| crystal | symmetry | system | functional | volume [Å³ per atom] |
|---|---|---|---|---|
| monoclinic W3MoSi8 | C2/m | at p = 2 GPa | GGA-PBE | 13.5 |